harmonic transition-state theory on r²SCAN+rVV10//rev-vdW-DF2 predicts that the reaction CH3OH* + F* → CH3O* + HF* on Rh(111) (remark: the same calculation in rev-vdW-DF2 missed its lab check on barriers; a lower minimum lies just before the saddle; the slab's lower magnetic state isn't used) has a log10 of the forward rate coefficient in s⁻¹ per surface site at 200 °C, for unit coverages of the reactants of 11.6, a log10 of the forward rate coefficient in s⁻¹ per surface site at 300 °C, for unit coverages of the reactants of 11.9 and a log10 of the forward rate coefficient in s⁻¹ per surface site at 400 °C, for unit coverages of the reactants of 12.1.
DD-RSH-CAM gives Si-site Li in sinoite (Si<sub>2</sub>ON<sub>2</sub>) a zero-phonon line energy E<sub>ZPL</sub> for capture of an electron by the defect with charge -2 of 4.01 eV, a reorganization energy for electron capture by the q = -2 defect of 1.19 eV, an average phonon energy for electron capture in charge state -2 of 105 meV, a lower bound to the Huang-Rhys S factor for electron capture at a centre in charge state -2 of 11.3, a classical NMP barrier (e⁻ capture, initial charge state -2) of 1.68 eV and a photoluminescence peak energy for radiative recombination of a conduction-band electron with the defect in charge state -2 of 2.83 eV.
ωB97M-V//r²SCAN+rVV10 gives H2O adsorbed on a full inhibitor layer of benzotriazole (bound by benzotriazole + NH2* → C6H4N3* + NH3; 3.4 per nm²) on amorphous Si3N4 with 4.3 NH2 and 4.3 NH per nm² (1.16 nm² cell) (remark: r2SCAN+rVV10 missed its lab check on layers' densities and losses; one patch of a glass that a learned potential made; the slab has a lower form) a ΔE<sub>ads</sub> for the molecularly adsorbed state (negative = stable) of -0.60 eV.
r²SCAN-D4//ωB97X-D3(BJ) gives the gas-phase dissociative ionization e⁻ + FeCl2 → FeCl⁺ + Cl + 2 e⁻ (remark: not checked against measurements) a thermochemical threshold at 0 K of 12.71 eV.
r²SCAN-D4//ωB97X-D3(BJ) gives the gas-phase ion-pair formation e⁻ + SnH3(OMe) → SnH2(OMe)⁺ + H⁻ + e⁻ (remark: not checked against measurements) a thermochemical threshold at 0 K of 9.71 eV.
HSE06-D3(BJ)//r²SCAN+rVV10 gives the etch step (*Si)2SiF2 + HF(g) → (*Si)SiF3 + *SiH (HF breaking the Si-Si back bond; once the site has reacted with 1 F2) on (2×1)-reconstructed Si<sub>0.5</sub>Ge<sub>0.5</sub>(100) surface with each dimer atom terminated by one fluorine atom (reacting Si initially bonded to two F (1.59, 1.59 Å) and two Si (2.33, 2.34 Å), breaking the 2.34 Å bond, cell area 1.22 nm²) (remark: not checked against measurements; one random arrangement of the alloy) an E<sub>ads</sub> of the reactant (negative if bound) of -0.40 eV and an energy change on forming the product from the separated reactants of -1.05 eV.
B3LYP-D4/C-PCM gives the fourth transition state in the aqueous cleavage of the Si-Si bond of Si(OSiH3)3-SiH3 (a cluster model of silicon under its native oxide) by water (3 further explicit waters, in pure water, associative path; at this point: 2 H transfers) an interatomic distance r(Si-Si) for the bond to the departing group of 3.927 Å and an imaginary frequency magnitude of 516 cm⁻¹.
LAK predicts that δ-Pd<sub>2</sub>Al<sub>3</sub> (remark: not checked against measurements) has an areal ballistic conductance for transport normal to the (0001) plane of 0.423 ×10¹⁵ S/m², an areal ballistic conductance for transport normal to the (10-10) plane of 0.541 ×10¹⁵ S/m², an areal ballistic conductance for transport normal to the (11-20) plane of 0.533 ×10¹⁵ S/m², an areal ballistic conductance for transport normal to the (10-11) plane of 0.513 ×10¹⁵ S/m² and a mean ballistic G/A, averaged over all planes of 0.505 ×10¹⁵ S/m².
r2SCAN gives the O self-interstitial in quartz (SiO<sub>2</sub>) (space group P3<sub>2</sub>21) (charge -2, C1 symmetry, local vibrational mode: the only one, mainly a stretch of Si-O, in a phonon gap) (remark: may lie within the host's longitudinal optical band) a proportion of the vibrational mode's kinetic energy localised on the oxygen of the defect of 0.47, a fractional contribution to the mode kinetic energy from a Si neighbour 1.67 Å away from the O of the defect of 0.30, a squared amplitude of the normalized mass-weighted eigenvector on an O atom close to the defect of 0.06, a fractional contribution to the mode kinetic energy from a Si neighbour 1.75 Å away from the O of the defect of 0.03 and a vibration angle of the defect's O atom with respect to the c-axis of 9 deg.
r2SCAN gives InAs:P (F-43m, [P] = 1.1×10²¹ cm⁻³, 6.25% of the As sublattice) (periodic dopant array, charge state q = 0, cell fixed to the undoped r2SCAN+rVV10 lattice, no SOC) (remark: not checked against measurements) an impurity scattering potential for electrons (rms matrix element times cell volume) at q = 1.03 Å⁻¹ and 1.19 eV from the conduction band edge of 2 eV Å³.
r2SCAN predicts that an O atom (bonded to 1 In, 1 Ga and 1 Zn; 3.04 Å from the defect) at an O vacancy (charge 0; the missing O was bonded to 1 In, 1 Ga and 2 Zn; nearest metals Ga at 1.5 Å, Zn at 1.8 Å, In at 2.3 Å, Zn at 2.6 Å and Ga at 3.4 Å) in amorphous InGaZnO<sub>4</sub> generated with a cooling rate of 270 K/ps (remark: not checked against measurements; a learned potential made the glass; the structure isn't a minimum in HSE06; includes a lasting rearrangement of the glass; with the core hole its sign may differ) has an O 1s binding energy shift in the initial-state approximation, relative to the O mean in the pristine film of -0.37 eV and an initial-state contribution to the O 1s binding energy shift, referenced to the same atom with no defect present of -0.05 eV.
ωB97X-D3(BJ) gives gaseous GaMe2Cl⁺ (doublet, cation of: chlorodimethylgallium) a max. Hirshfeld spin population per Me ligand of 0.69 and a Hirshfeld spin on Cl of 0.06.
r²SCAN+rVV10 gives the band of the Al-N stretch of NH bonded to Al and Hf (mixed with the Hf-N stretch of NH bonded to Al and Hf; wag of NH2 bonded to Al and Hf; one mode per cell) at the reacting site after the step N-H* + HfCl4 → N-HfCl3* + HCl on AlN(10-10), with one NH2 on each top Al and one H on each top N (0.9 nm² cell) (remark: the product may have lower forms) an average bond length for the stretching mode of 1.826 Å.
HSE06 on r²SCAN geometries gives an O atom (neighbours Ga at 1.88 Å (which has 3 O), Ga at 1.91 Å (4 O), Zn at 2.10 Å (5 O), In at 2.33 Å (5 O); 2.9 Å from the defect) at an O vacancy (charge +1; the missing O was bonded to 1 Ga and 2 Zn; nearest metals Ga at 1.8 Å, Zn at 2.0 Å, Zn at 2.2 Å, In at 2.9 Å and Ga at 3.4 Å) in a-In–Ga–Zn–O with cation ratio In:Ga:Zn = 5:1:3 (remark: a learned potential made the glass; this form is never the stable one in HSE06) a s-like net spin within the atom's PAW radius of 0.004 electrons and a p component of the local spin magnetization in the PAW sphere of 0.035 electrons.
PBEsol gives H migration by the interstitial mechanism in MgO (space group Fm-3m) (path: the lowest for long-range travel, charge -1) (remark: not checked against measurements) a lowest eigenvalue of the saddle-point elastic dipole tensor relative to the orientation-averaged ground state (positive for lattice expansion) of -6.8 eV, an intermediate principal value of the saddle-point elastic dipole tensor relative to the orientation-averaged ground state (positive = expansive) of 3.9 eV and a largest eigenvalue of ΔP<sub>ij</sub> = P<sub>ij</sub>(saddle) − ⟨P<sub>ij</sub>(ground state)⟩ averaged over orientations (positive for lattice expansion) of 12.5 eV.
scalar-relativistic MP2 predicts that the isolated neutral Ag–Cs diatomic system (lowest-energy electronic solution found, classical scattering integral over the repulsive part of the pair potential, energy as E<sub>CM</sub>) (remark: not checked against measurements) has a σ<sub>MT</sub>(E = 100 eV) of 5.48 Å², a σ<sub>MT</sub>(E = 300 eV) of 3.60 Å², a σ<sub>MT</sub>(E = 1000 eV) of 2.07 Å² and a σ<sub>MT</sub>(E = 3000 eV) of 1.11 Å².
RPBE on rescaled r²SCAN geometries gives the V_Ti–Cl complex in TiSi<sub>2</sub> (space group Fddd) (remark: not checked against measurements) a log10 of the vacancy concentration per host atom required to trap 50% of the Cl at 100 °C of -36.6, a log10 of the vacancy concentration per host atom required to trap 50% of the Cl at 400 °C of -20.6 and a log10 of the vacancy concentration per host atom required to trap 50% of the Cl at 800 °C of -13.2.
rev-vdW-DF2//r²SCAN+rVV10 gives the reaction C4H7O2* + H* → nPrCOOH at a full inhibitor layer of butanoic acid (bound by nPrCOOH + OH* → C4H7O2* + H2O; 4.5 per nm²) on amorphous Al<sub>2</sub>O<sub>3</sub> with 7.2×10¹⁴ OH/cm² (1.11 nm² surface unit cell) (remark: r2SCAN+rVV10 missed its lab check on layers' densities and losses; one patch of a glass that a learned potential made; the slab has a lower form) a reaction barrier of 1.24 eV and a reaction energy excluding product desorption of 0.97 eV.
rev-vdW-DF2//r²SCAN+rVV10 predicts that H2 adsorbed on a full inhibitor layer of (dimethylamino)trimethylsilane (bound by SiMe3(NMe2) + H* → SiC3H9* + C2H7N; 2.7 per nm²) on OH-terminated a-MoO<sub>3</sub> (4.1 OH/nm²) as a model for molybdenum native oxide (1.46 nm² surface unit cell) (remark: r2SCAN+rVV10 missed its lab check on layers' densities and losses; one patch of a glass that a learned potential made) has a ΔE<sub>ads</sub> for the molecularly adsorbed state (negative = stable) of 0.03 eV.
r²SCAN-D4//ωB97X-D3(BJ) gives the gas-phase dissociative electron attachment e⁻ + Al(NEt2)3 → Al(NEt2)2⁻ + NEt2 (remark: not checked against measurements) a thermochemical threshold at 0 K of 2.55 eV.
r2SCAN predicts that interstitial O at the metastable form of the coincidence interface of Si-terminated NiSi2(111) with N-terminated TiN(111) (one solute atom per 0.88 nm², matched at 7:12 surface cells, rotated by 10.9°, TiN strained by -2.8% and -2.8%) (remark: not checked against measurements; an idealized interface, with no sites tried inside the TiN; the clean interface may be only metastable; a lower, rearranged form isn't counted; the fracture surfaces are metastable; a lower, rearranged form on a fracture surface isn't counted; the conductor would break within itself first) has an E<sub>seg</sub>^FS, interstitial solute from bulk NiSi<sub>2</sub> to the NiSi<sub>2</sub> fracture surface (negative = bound) of -1.96 eV.
LAK ΔSCF on r²SCAN geometries gives an In atom (with a share of the trapped electrons; neighbours O at 2.17, 2.20, 2.23, 2.27 and 2.57 Å; nearest metal Ga at 2.82 Å; 1.77 Å from the defect) at an O vacancy (charge 0; the missing O was bonded to 1 In, 1 Ga and 1 Zn; nearest metals Ga at 1.4 Å, In at 1.8 Å, Zn at 2.5 Å, In at 3.5 Å and In at 3.5 Å) in amorphous In-Ga-Zn oxide (In:Ga:Zn = 1:1:4) (remark: not checked against measurements; a learned potential made the glass) an In 3d chemical shift in binding energy, referenced to the average of all In sites in the defect-free film of -0.25 eV.
r²SCAN+rVV10 predicts that cation-codoped polar orthorhombic ZrO<sub>2</sub> containing Y (6.25% of cation sites) and Ta (6.25% of cation sites) ((001) film, +2% biaxial strain, Zr<sub>28</sub>Y<sub>2</sub>Ta<sub>2</sub>O<sub>64</sub> SQS cell, homogeneous polarization switching with polar and spacer layers interchanged) (remark: not checked against measurements; the path passes a structure below both polar states) has a ΔE<sub>sw</sub> (switching barrier) of 13.4 meV per formula unit.
rev-vdW-DF2 gives interstitially dissolved carbon just under the stepped (321) face of molybdenum (areal carbon concentration 1.8 nm⁻², lowest-energy configuration with the atom 2.15–4.3 Å below the surface) a greatest distance moved by a host atom of 0.53 Å and a strain energy in the host matrix of 1.60 eV.